Within r²SCAN, CoCs2H7 [#44] is found to have a ΔH_f of -0.22 eV/atom.

Within PBE, Sc2SrO4 [#63] is found to have a ΔH_f of -3.31 eV/atom.

VSBr3 [#35] was studied in r²SCAN+U+rVV10, where its ΔH_f equals -0.60 eV/atom.

hexagonal Gd2O3 was studied in r²SCAN, where its ΔH_f equals -3.69 eV/atom. When Gd2O3 (Ia-3) is measured, the formation enthalpy is -1817.1 kJ/mol (298 K).

GaTi5 [#187] was studied in PBE, where its ΔH_f equals -0.10 eV/atom.

U2TeSe2 [#62] was studied in r²SCAN+rVV10, where its ΔH_f equals -1.46 eV/atom.

Pd5CaGe3 [#63] was studied in r²SCAN, where its ΔH_f equals -0.58 eV/atom.

NiMn2N2 [I4/mmm] was studied in r²SCAN, where its ΔH_f equals -0.47 eV/atom.

V2PbBaO6 [#107] was studied in r²SCAN, where its ΔH_f equals -2.52 eV/atom.

Within r²SCAN, NbSCl [#160] is found to have a ΔH_f of -1.44 eV/atom.

Within r²SCAN+U, TiCrMn2O6 [#1] is found to have a ΔH_f of -2.48 eV/atom.

Within r²SCAN+rVV10, SrI2 [#12] is found to have a ΔH_f of -1.90 eV/atom. In the lab, SrI2 (Pbca) shows a formation enthalpy of -570 kJ/mol (298 K).